Calculated properties

DFT-PBE gives InFeCrO<sub>4</sub> in R3m a calculated band gap of 0.0 eV. rSCAN predicts that TiSiO<sub>4</sub> in Cmmm (-2.25% strain along the [100] axis, no transverse cell relaxation) has a calculated band gap of 1.5 eV. revTPSS predicts that BiAlO<sub>3</sub> in R3m ((0001) biaxial strain, ε = -1.2%) has a calculated band gap of 2.4 eV. RPBE predicts that an isolated sheet of GeSe has a calculated band gap of 0.9 eV. revPBE+SOC predicts that NiAs-type PtPb has a calculated band gap of 0.0 eV. GW (G₀W₀@PBE) gives Zn3O2S in Imm2 a calculated band gap of 1.5 eV. DFT (LDA) predicts that YAl2BN4 in P3m1 has a calculated band gap of 1.9 eV. DFT (r2SCAN) gives KAgF<sub>2</sub> in P-3m1 a calculated band gap of 2.2 eV.